Calculated properties

r²SCAN+rVV10 gives H2 adsorbed on a full inhibitor layer of trichloro(propyl)silane (bound by Si(nPr)Cl3 + H* → SiC3H7Cl2* + HCl; 2.7 per nm²) on amorphous Al2O3 with 7.2 OH per nm² (1.11 nm² cell) (remark: one patch of a glass that a learned potential made; the slab has a lower form) a change in the cell's dipole moment on adsorption (positive if its positive end points outward) of 0.01 e Å, a zero-point correction to the adsorption energy of 0.05 eV and a harmonic entropy of adsorption (250 °C, 1 bar) of -71 J/(mol K). HISS predicts that an O vacancy with added 2 F near the interface of amorphous HfO2 on amorphous InGaZn4O7 (1.8 Å into the amorphous InGaZn4O7 from interface 1) (remark: one site in one model; a lower structure may be missing; not checked against measurements) has a binding energy (positive if bound) relative to 2 free F atoms (Fermi level at the VBM of amorphous InGaZn4O7) of 2.12 eV, a binding energy (positive if bound) relative to 2 free F atoms (Fermi level at mid-gap of amorphous InGaZn4O7) of 5.51 eV and a binding energy (positive if bound) relative to 2 free F atoms (Fermi level at the CBM of amorphous InGaZn4O7) of 8.91 eV. r²SCAN ΔSCF on r²SCAN+rVV10 geometries predicts that a C atom (in C4H8O; bonded to H, O and C, and to O of the surface) of reacted butanal (inserted into a surface Si-O bond) on dehydrated amorphous SiO2 surface exposing strained silicon atoms and bearing 1.4 free OH groups per square nanometer (θ = 0.69 nm⁻²) (remark: its lab check passed, but had no case like this; one small patch, and a learned potential made the glass; the surface is metastable, as it has a lower form; other products may be lower) has a core-level C 1s binding energy (from the vacuum level of the adsorbate-free surface, calibrated to one measured line) of 293.91 eV. DFT (r2SCAN) gives W solute at the Σ9(114)[1-10] STGB in fcc Rh (one Rh atom replaced by solute per 1.23 nm² of GB, 1.1 Å from the boundary plane) (remark: this method missed its lab check) a segregation energy from a substitutional site in bulk Rh (negative if bound) of -0.18 eV. LAK on r²SCAN geometries predicts that an O atom (bonded to 2 In and 1 Ga; to 2 In, 1 Ga and 1 Zn without the defect; 2.97 Å from the defect) at interstitial H (charge -1; as H on metal; nearest metals Zn at 1.8 Å, In at 1.9 Å, Zn at 2.7 Å, Ga at 2.7 Å and In at 2.8 Å) in low-density a-InGaZnO4 (ρ = 5.24 g/cm³) (remark: such values missed their lab check; a learned potential made the glass; usually not the lowest form at this charge; includes a lasting rearrangement of the glass) has a quadrupole coupling C_Q of ¹⁷O of 2.31 MHz. r²SCAN ΔSCF on r²SCAN+rVV10 geometries gives a Ta atom (bonded to 5 Cl, and to O of the surface) of intact adsorbed TaCl5 on hydroxylated (-111) surface of monoclinic HfO2 with 2.3 terminal and 2.3 bridging OH groups per nm² (θ = 0.76 nm⁻²) (remark: not checked against measurements; a bond of the surface opens; less sure, as electrons probably drifted into a level that the hole pulls down; less sure for a transition metal in a compound) a core-level Ta 4f7/2 binding-energy shift (relative to Ta bonded to 5 Cl in gaseous TaCl5) of -1.90 eV and a final-state (screening) part of the Ta 4f7/2 shift (relative to Ta bonded to 5 Cl in gaseous TaCl5) of -1.26 eV. RPBE on r²SCAN geometries predicts that the Ag_{Al} defect in Al3Sc (Pm-3m) (remark: not checked against measurements) has a solution energy (against bulk Ag and bulk Al) of 0.09 eV. r²SCAN+rVV10 gives Ag_4 cluster adsorbed on Ru(0001) (lowest-energy structure found, unreacted with the surface) (remark: this method missed its lab check; the program warned about an electronic state) a binding energy per atom against isolated adatoms (positive if bound) of 0.14 eV, an energy to detach one atom as an isolated adatom of 0.22 eV, an energy per atom relative to the bulk metal of 0.02 eV, a binding energy per atom against free atoms (positive if bound) of 3.16 eV and an energy to split into adsorbed clusters of 2 and 2 atoms of 0.34 eV. rev-vdW-DF2 gives Me-amd adsorbed on Al-terminated θ-CuAl2(001) (Me-amd: N,N'-dimethylacetamidinate) (remark: this method missed its lab check) a formation energy (against CH4(g), NH3(g) and H2(g)) of 2.38 eV. DFT (r2SCAN) predicts that slip by 1/6[-1-12] on (111) in TiC (Fm-3m) (remark: not checked against measurements; the energy rises all the way to the end) has a unstable stacking fault energy (relaxed only along the normal) of 2936 mJ/m² and a fraction of the slip at the energy's maximum (relaxed only along the normal) of 1. rev-vdW-DF2 predicts that the dissociation of adsorbed cyclo[C(CH2CH3)(SiI3)CHCHCHCH] into adsorbed EtCp and SiI3 on the Ni/Si-terminated (111) surface of NiSi (remark: not checked against measurements) has a reaction energy (each species adsorbed separately) of -1.69 eV. harmonic transition-state theory on r²SCAN+rVV10//rev-vdW-DF2 predicts that the reaction AlH3(N(CH3)3)* → AlH2(N(CH3)3)* + H* on Mo(110) precovered with 5.3 Br per nm² (slab area 1.12 × 10⁻¹⁴ cm² per cell) (remark: the same calculation in rev-vdW-DF2 missed its lab check on clean surfaces' barriers; the layer rearranges into a higher form than its reference, and a lower one may exist; it may split as it lands; may be too fast, as any rise to the separated fragments isn't counted) has a log10 of the forward rate constant in s⁻¹ (200 °C) of 11.3, a log10 of the forward rate constant in s⁻¹ (300 °C) of 11.6 and a log10 of the forward rate constant in s⁻¹ (400 °C) of 11.8. RPBE//rev-vdW-DF2 predicts that cyclo[CCCHCHCH]* to CCHCHCHC* over Si-terminated NiSi2(111) has an activation barrier from the adsorbed reactant of 2.55 eV. LC-ωPBE-D3(BJ)/SMD//B3LYP-D4 with no outer waters predicts that the aqueous conversion of [HfF(OH)4(H2O)]⁻ (octahedral, singlet) to [HfF(OH)4(H2O)2]⁻ (pentagonal bipyramidal, singlet) (any H2O consumed or released counted as liquid water) (remark: not checked against measurements) has a standard Gibbs energy change at 25 °C of 40.2 kJ/mol. DFT (r2SCAN) predicts that F-43m SiGe containing 3.7×10²⁰ cm⁻³ of Sn_Si defects (1.56% of Si sites) (ordered alloy at its undoped r2SCAN lattice constants, regularly spaced neutral dopants with local -43m symmetry) (remark: not checked against measurements) has a mean nearest-neighbor distance of Sn of 2.567 Å, a displacement of Sn from the lattice site of 0.00 Å and a mean nearest-neighbor distance of the replaced atom in the undoped host of 2.402 Å. DFT (r2SCAN) gives interstitial O in amorphous Ga-Zn oxide (Ga:Zn = 1:1) (at a site where it rests at charge 0 as a peroxide ion, with O bonded to Zn at 1.99 Å, Ga at 2.01 Å, and O bonded to Ga at 1.89 Å) (remark: a learned potential made the glass; not checked against measurements, and a related check on crystals missed; a single hole may be bound too weakly; one site in one model; includes a lasting rearrangement of the glass) a transition level below conduction band (0/-1) of 1.09 eV, a transition level below conduction band (-1/-2) of 1.23 eV, a transition level above valence band (0/-1) of 0.61 eV and a transition level above valence band (-1/-2) of 0.47 eV. DFT (LDA) gives antipolar Pbca Hf0.5Zr0.5O2 co-doped with 12.5% Gd and 6.25% Si on the cation sublattice and charge-compensated by 3.12% vacancies on the O sublattice (fully relaxed Hf13Zr13Gd4Si2O62 supercell, one special quasi-random structure) (remark: not checked against measurements) a shortest edge of the pseudocubic cell of 5.026 Å, a middle edge of the pseudocubic cell of 5.060 Å and a longest edge of the pseudocubic cell of 5.157 Å. B2GP-PLYP-D3(BJ)//ωB97X-D3(BJ) predicts that the gas-phase dissociative ionization e⁻ + OsO3F → OsO3⁺ + F + 2 e⁻ (remark: not checked against measurements; spin-contaminated) has a thermochemical threshold energy at 0 K of 13.85 eV. DFT-PBEsol gives Mo_2 cluster adsorbed on Ir(111) (lowest-energy structure found, unreacted with the surface) (remark: the same calculation in r2SCAN+rVV10 missed its lab check) a binding energy per atom against isolated adatoms (positive if bound) of -0.02 eV, an energy to detach one atom as an isolated adatom of -0.04 eV, an energy per atom relative to the bulk metal of 1.30 eV and a binding energy per atom against free atoms (positive if bound) of 5.82 eV. RPBE on r²SCAN geometries gives Ru_{i} migration in Zr (P63/mmc) (remark: not checked against measurements) a solution energy at the highest saddle (against bulk Ru) of 1.10 eV. RPBE//rev-vdW-DF2 gives the SiIOC(CH3)(CHC(CH3)(O)) adsorbate on the Si-terminated IrSi(011) slab (bulk lattice constants b < a < c) (remark: the same calculation in rev-vdW-DF2 missed its lab check) a formation energy (against CH4(g), H2O(g), SiH4(g), HI(g) and H2(g)) of 3.65 eV. r²SCAN ΔSCF predicts that the nearest metal to an H on metal at an O vacancy holding one H (charge +1) in amorphous In2O3 (remark: not checked against measurements; a learned potential made the glass; without the cell's charged background, about 0.2 eV higher per unit of positive charge; some sites include a lasting rearrangement of the glass) has a core-level In 3d binding-energy shift (relative to its element's mean in the defect-free film, mean over 12 sites where that is In) of 0.23 eV, a core-level In 3d binding-energy shift (relative to its element's mean in the defect-free film, lowest of 12 sites where that is In) of -0.16 eV, a core-level In 3d binding-energy shift (relative to its element's mean in the defect-free film, highest of 12 sites where that is In) of 0.56 eV, a core-level In 3d binding-energy shift (relative to its element's mean in the defect-free film, mean over the 5 sites where it's bonded to 4 O and 1 H) of 0.29 eV and a core-level In 3d binding-energy shift (relative to its element's mean in the defect-free film, mean over the 7 sites where it's bonded to 5 O and 1 H) of 0.18 eV. PBEsol on r²SCAN+rVV10 geometries gives wurtzite AlN with C replacing N at the 180° domain wall on (10-10) (zigzag inversion domain wall IDB*, defect charge -1, one defect in every 93 Å² of wall plane) (remark: not checked against measurements; uncorrected for its images' field, which can attract the wall) a binding energy to the wall (positive if they attract) of 0.026 eV and a size of its energy difference between the two domains of 0.000 eV. RPBE//r²SCAN+rVV10 gives the etch step *AuBr + *Br → AuBr2(g) (the Au is an adatom, and takes Br from the terrace) on Au(111) bearing 0.9 terrace Br per nm² (periodic surface cell, 1.16 nm² in area) (remark: not checked against measurements; the open-shell product is less sure) a reaction energy (to the separated products) of 0.64 eV and a desorption energy of the gaseous product of 1.22 eV. r²SCAN on r²SCAN+rVV10 geometries gives a W atom (in F4H2NW; bonded to 4 F and N, and to N of the surface) of the adsorbed product of the step N-WF5* + NH3 → N-WF4(NH2)* + HF (earlier: WF6 binds at N-H and loses F as HF) on (0001)-oriented β-Si3N4 with surface concentrations of 6.0 × 10¹⁴ NH2/cm² and 6.0 × 10¹⁴ NH/cm² (θ = 0.67 nm⁻²) (remark: the product may have lower forms) a Bader charge of W (ground state) of 3.04 e. DFT (r2SCAN) predicts that Si (Fd-3m) (tensile axis ∥ [111], all other σij = 0) has a transverse strain (perpendicular to the load and to [1-10], at 1% tensile strain) of -0.2 %, a transverse strain (perpendicular to the load and to [1-10], at 2.5% tensile strain) of -0.4 %, a transverse strain (perpendicular to the load and to [1-10], at 5% tensile strain) of -0.7 %, a transverse strain (perpendicular to the load and to [1-10], at 7.5% tensile strain) of -1.0 %, a transverse strain (perpendicular to the load and to [1-10], at 10% tensile strain) of -1.2 % and a transverse strain (perpendicular to the load and to [1-10], at 12.5% tensile strain) of -1.4 %. transition-state theory on r²SCAN+rVV10 predicts that the reaction [C2H3O2]* + WCl5 → Cl* + [C2H3O2]WCl4* at a full inhibitor layer of acetic acid (bound by AcOH → C2H3O2* + ½ H2; 7.4 per nm²) on bare W(110) (1.48 nm² cell, gas at 10 Pa) (remark: not checked against measurements; from a constrained structure, not a true saddle; the adsorbed precursor is ionized, so this holds only at about one per cell; with estimated vibrations) has a Arrhenius activation energy of the reaction from the adsorbed state (400 °C) of 4.05 eV, a log10 of the prefactor of the reaction from the adsorbed state in s⁻¹ (400 °C) of 12.6 and a log10 of the rate constant of the reaction from the adsorbed state in s⁻¹ (400 °C) of -17.7. DFT-PBEsol predicts that NiAl (CsCl structure) Σ3 (112)[1-10] STGB containing Si substituted for Al (with 1.24 solute atoms per square nanometre) (remark: not checked against measurements) has a segregation energy from the same sort of site in bulk NiAl (negative if bound) (most stable site) of -0.09 eV. harmonic transition-state theory on rev-vdW-DF2 predicts that the reaction between adsorbed Ti(N(CH3)2)(NH) and adsorbed atomic hydrogen giving adsorbed Ti(NH) and HN(CH3)2 on the (100) surface of TiN terminated by nitrogen and titanium (remark: this method missed its lab check on barriers; the saddle is only one stage's, and another may be higher; DFT didn't follow the whole path) has a log10 of the forward rate constant in s⁻¹ (200 °C, per site at unit coverages) of -3.2, a log10 of the forward rate constant in s⁻¹ (300 °C, per site at unit coverages) of -0.3, a log10 of the forward rate constant in s⁻¹ (400 °C, per site at unit coverages) of 1.8 and a log10 of the backward rate constant in s⁻¹ (300 °C, per site at unit coverages) of 8.6. ωB97M-V//PBE0-D3(BJ) gives the gas-phase reaction GaEt3(SMe2) → GaEt3 + Me2S (remark: this method missed its lab check) a bond dissociation enthalpy at 298 K of 56.9 kJ/mol, a Gibbs energy of reaction at 298 K and 1 bar of 8 kJ/mol, a Gibbs energy of reaction at 500 K and 1 bar of -26 kJ/mol and a Gibbs energy of reaction at 700 K and 1 bar of -58 kJ/mol. PBE0-D3(BJ) gives the gas-phase reaction Rh(iPr-amd)(cod) → Rh(iPr-amd) + cod (cod: 1,5-cyclooctadiene, iPr-amd: N,N'-diisopropylacetamidinato) (remark: not checked against measurements; the functionals disagree widely; a ground state's spin is unsure) a bond dissociation enthalpy at 298 K of 362.4 kJ/mol and a reaction entropy at 298 K and 1 bar of 226 J/(mol K). HSE06 on r²SCAN geometries predicts that an O atom (bonded to 3 In; 3.97 Å from the defect) at interstitial H (charge +1; as a hydroxyl; nearest metals In at 2.7 Å, In at 2.7 Å, In at 2.7 Å, Ga at 3.0 Å and In at 3.3 Å) in amorphous InGaO_x (In/Ga = 1/1) (remark: such values missed their lab check; a learned potential made the glass) has a quadrupole coupling C_Q of ¹⁷O of 4.95 MHz.